First-principles data

Crystal	Space group	Case	Functional	Remark	Result
ordered Mg₀.₅Hg₀.₅S(010) surface	Pna2₁, No. 33	12.2 Å film	HSE12s	-	electron affinity χ 3.97 eV
BeSeTeZn	R3m, No. 160	substitutional bismuth on the selenium site (Bi_{Se}), 1 in 7	r2SCAN	-	total magnetic moment per cell 1 μ_B; largest on-site spin moment 0.256 μ_B
GeMg₂O₆Si	P2₁/c, No. 14	neutral missing silicon atom (V_{Si}), 40-atom cell	DD-RSH-CAM	-	computed energy separation between the highest filled and lowest empty states 3.614 eV; total magnetic moment per cell 4 μ_B; largest on-site spin moment 0.779 μ_B
IrCuZnGa	I-4m2	-	PBEsol	-	Debye temperature Θ_D from the average sound velocity 310.8 K
Co₂FeGe	Fm3̄m, No. 225	-	WC	-	atomic volume 11.4 Å³/atom
S₈V₅	C2/m, No. 12	substitutional nickel on the vanadium site (Ni_{V}) (site 1 of 3), 1 in 10	optB88-vdW	-	mean density of states in a window of roughly ±0.4 eV centred on E_F 0.716 states/eV per atom; degree of spin polarisation around E_F 13.45 %; total magnetic moment per cell 4.706 μ_B; largest on-site spin moment 1.403 μ_B
BeS₂Zn(010) surface	Pmc2₁, No. 26	18.8 Å film	HSE06	-	ionisation energy 6.62 eV
NV₈(100) surface	P4₂/mnm, No. 136	17.2 Å film	HISS	doubtful: it includes the strain energy of another functional's geometry	E_surf 3.14 J/m2
AtCoO₆Pb	P312, No. 149	neutral fluorine interstitial defect (Fᵢ), 27-atom cell	r2SCAN	-	total magnetic moment per cell 1 μ_B; largest on-site spin moment 0.258 μ_B
RbCaCl3	P4/mbm	(101) surface, 4.4 Å film	LDA	doubtful: it includes the strain energy of another functional's geometry	E_surf 0.30 J/m2
PbS₂Sn	P2₁/c, No. 14	free-standing 2D crystal, 3 layers	rVV10	-	electron affinity χ 3.43 eV
AgAt	F4̄3m, No. 216	-	HISS	-	computed E_g (direct) 1.837 eV